DFT results

r2SCAN predicts that CoPd2NiGe8 [C2] has a mass density of 7.919 g/cm^3, an avg. NN distance rNN of 2.510 Å, a lattice constant a of 5.884 Å, a b-axis lattice constant of 11.18 Å, a lattice constant c of 5.810 Å and an angle β between the conventional lattice vectors a and c of 90.12 deg.